Computed values

rev-vdW-DF2//r2SCAN+rVV10 run on α-AlF3(01-12) (CN = 5 site), reaction Al* + N2H4(g) → Al(N2H4)* at a top Al atom (originally bonded to 5 F), simulation cell with a 1.92 nm² cross-section parallel to the surface (remark: not checked against measurements) finished: ΔE_uptake of the ligand = -2.33 eV
RPBE//r2SCAN+rVV10 run on InF3(01-12), reaction InBr2* + F* + SiBr4(g) → InBr3* + SiFBr3(g) at a top In atom (originally bonded to 6 F), 1.17 nm² cell (remark: not checked against measurements; a state may be metastable) finished: ΔE_uptake of the ligand = -0.28 eV
RPBE//r2SCAN+rVV10 run on chlorinated monoclinic HfO2(-111) surface at a Cl coverage of 9.2 nm⁻², reaction Hf(NMe2)3* + Cl* + HNMe2(g) → Hf(NMe2)4* + HCl(g) at a top Hf atom (originally bonded to 4 O and 3 Cl), simulation cell with a 1.31 nm² cross-section parallel to the surface (remark: not checked against measurements; a state may be metastable; includes the strain of a crowded layer; may include a rearrangement of the surface) finished: ΔE_uptake of the ligand = 1.81 eV
HSE06-D3(BJ)//r2SCAN+rVV10 run on NiCl2 (10-14) surface, reaction Ni(CF3COO)* + Cl* + CF3COOH(g) → Ni(CF3COO)2* + HCl(g) at a top Ni atom (originally bonded to 5 Cl), simulation cell with a 1.44 nm² cross-section parallel to the surface (remark: not checked against measurements) finished: ΔE_uptake of the ligand = 0.39 eV
ωB97M-V//r2SCAN+rVV10 run on bare bixbyite In2O3(111), reaction InCl3(PEt3)* + PEt3(g) → InCl3(PEt3)2* at a top In atom (originally bonded to 5 O), 1.78 nm² cell (remark: not checked against measurements; a state may be metastable) finished: ΔE_uptake of the ligand = -0.97 eV
ωB97M-V//r2SCAN+rVV10 run on fluorinated α-Al2O3(0001), with 15.3 F per nm², reaction Al(OCH3)2* + F* + CH3OH(g) → Al(OCH3)3* + HF(g) at a top Al atom (originally bonded to 3 O and 3 F), 1.37 nm² cell (remark: not checked against measurements; a state may be metastable) finished: ΔE_uptake of the ligand = 0.39 eV
HSE06-D3(BJ)//r2SCAN+rVV10 run on anatase TiO2(101) fluorinated to 10.3 F per nm², reaction Ti(CH3)3* + F* + CH4(g) → Ti(CH3)4* + HF(g) at a top Ti atom (originally bonded to 4 O and 2 F), simulation cell with a 1.16 nm² cross-section parallel to the surface (remark: not checked against measurements; a state may be metastable) finished: ΔE_uptake of the ligand = 2.40 eV
RPBE//r2SCAN+rVV10 run on amorphous-state HfOF2, reaction Hf* + F* + SiCl4(g) → HfCl* + SiFCl3(g) at a top Hf atom (originally bonded to 6 F), simulation cell with a 1.39 nm² cross-section parallel to the surface (remark: not checked against measurements; one site of one small amorphous model) finished: ΔE_uptake of the ligand = -0.16 eV
ωB97M-V//r2SCAN+rVV10 run on YF3 (010) surface, reaction Y(NMe2)2* + F* + Ga(NMe2)3(g) → Y(NMe2)3* + GaF(NMe2)2(g) at a top Y atom (originally bonded to 8 F), simulation cell with a 1.66 nm² cross-section parallel to the surface (remark: not checked against measurements; a state may be metastable) finished: ΔE_uptake of the ligand = 2.75 eV
RPBE//r2SCAN+rVV10 run on surface-fluorinated monoclinic ZrO2(-111) (F coverage: 18.0 atoms/nm²), reaction Zr* + THF(g) → Zr(THF)* at a top Zr atom (originally bonded to already come out onto the surface, 6.4 Å from its site, and has 6 F), for a reconstructed variant of the surface, lateral cell area 1.33 nm² (remark: not checked against measurements; includes a rearrangement of the surface; the surface has many rebuilt forms, and lower ones may exist; the surface is metastable, as it has a lower form) finished: ΔE_uptake of the ligand = -0.04 eV
r2SCAN+rVV10 run on (100) HfF4 with one additional HfF4 unit, reaction Hf* + F* + H(Me2amd)(g) → Hf(Me2amd)* + HF(g) (Me2amd = N,N'-dimethylacetamidinate) at the added Hf atom (originally bonded to 6 F), simulation cell with a 1.52 nm² cross-section parallel to the surface (remark: not checked against measurements) finished: ΔE_uptake of the ligand = -0.61 eV
r2SCAN+rVV10 run on (-111) face of β-ZrF4, reaction Zr(CH3)3* + F* + Al(CH3)3(g) → Zr(CH3)4* + AlF(CH3)2(g) at a top Zr atom (originally bonded to 6 F), simulation cell with a 1.80 nm² cross-section parallel to the surface (remark: not checked against measurements) finished: ΔE_uptake of the ligand = 1.70 eV
RPBE//r2SCAN+rVV10 run on LaF3(0001), reaction La(acac)2* + F* + Hacac(g) → La(acac)3* + HF(g) at a top La atom (originally bonded to 9 F), 1.33 nm² cell (remark: not checked against measurements; a state may be metastable) finished: ΔE_uptake of the ligand = 2.04 eV
HSE06-D3(BJ)//r2SCAN+rVV10 run on β-Ga2O3 (010), clean surface, reaction Ga(Me2amd)2* + H(Me2amd)(g) → Ga(Me2amd)3* + H* (on O) (Me2amd = N,N'-dimethylacetamidinate) at a top Ga atom (originally bonded to 3 O), simulation cell with a 1.37 nm² cross-section parallel to the surface (remark: not checked against measurements; a state may be metastable; crowded by its periodic images; the surface is metastable, as it has a lower form) finished: ΔE_uptake of the ligand = -1.37 eV
rev-vdW-DF2//r2SCAN+rVV10 run on GaF3(01-12) at its fivefold site, reaction Ga* + TMEDA(g) → Ga(TMEDA)* (TMEDA = tetramethylethylenediamine) at a top Ga atom (originally bonded to 5 F), simulation cell with a 2.01 nm² cross-section parallel to the surface (remark: not checked against measurements) finished: ΔE_uptake of the ligand = -2.76 eV
RPBE//r2SCAN+rVV10 run on (111) surface of iridium with one adatom, reaction IrCl2* + PMe3(g) → IrCl2(PMe3)* at the added Ir atom (originally bonded to 3 Ir), simulation cell with a 1.59 nm² cross-section parallel to the surface (remark: not checked against measurements; a state may be metastable) finished: ΔE_uptake of the ligand = -1.50 eV
rev-vdW-DF2//r2SCAN+rVV10 run on amorphous-state AlOF, reaction Al* + NH3(g) → Al(NH3)* at a top Al atom (originally bonded to 4 F and 2 O), for a reconstructed variant of the surface, lateral cell area 1.39 nm² (remark: not checked against measurements; a state may be metastable; one site of one small amorphous model) finished: ΔE_uptake of the ligand = -1.12 eV
RPBE//r2SCAN+rVV10 run on MgCl2 (10-14) surface, reaction Mg* + Cl* + H(Me2amd)(g) → Mg(Me2amd)* + HCl(g) (Me2amd = N,N'-dimethylacetamidinate) at a top Mg atom (originally bonded to 5 Cl), simulation cell with a 1.56 nm² cross-section parallel to the surface (remark: not checked against measurements) finished: ΔE_uptake of the ligand = 0.89 eV
RPBE//r2SCAN+rVV10 run on CuCl2 (001) surface, reaction CuBr* + Cl* + HBr(g) → CuBr2* + HCl(g) at a top Cu atom (originally bonded to 4 Cl), simulation cell with a 1.67 nm² cross-section parallel to the surface (remark: not checked against measurements; a lower magnetic state may exist; its electronic state is in doubt) finished: ΔE_uptake of the ligand = -0.11 eV
rev-vdW-DF2//r2SCAN+rVV10 run on sixfold-coordinated site on ScF3(100), reaction Sc* + F* + CH4(g) → Sc(CH3)* + HF(g) at a top Sc atom (originally bonded to 6 F), simulation cell with a 1.62 nm² cross-section parallel to the surface (remark: not checked against measurements) finished: ΔE_uptake of the ligand = 2.64 eV
HSE06-D3(BJ)//r2SCAN+rVV10 run on HfF4 (100) surface, reaction HfI* + F* + HI(g) → HfI2* + HF(g) at a top Hf atom (originally bonded to 6 F), simulation cell with a 1.52 nm² cross-section parallel to the surface (remark: not checked against measurements; a state may be metastable) finished: ΔE_uptake of the ligand = 0.30 eV
HSE06-D3(BJ)//r2SCAN+rVV10 run on δ-ZnCl2(100), reaction Zn(CH3CN)* + CH3CN(g) → Zn(CH3CN)2* at a top Zn atom (originally bonded to 4 Cl), 1.82 nm² cell (remark: not checked against measurements; a state may be metastable) finished: ΔE_uptake of the ligand = -0.39 eV
RPBE//r2SCAN+rVV10 run on CdF2 (111) surface, reaction Cd(CH3)* + F* + CH4(g) → Cd(CH3)2* + HF(g) at a top Cd atom (originally bonded to 7 F), simulation cell with a 1.50 nm² cross-section parallel to the surface (remark: not checked against measurements; a state may be metastable) finished: ΔE_uptake of the ligand = 2.72 eV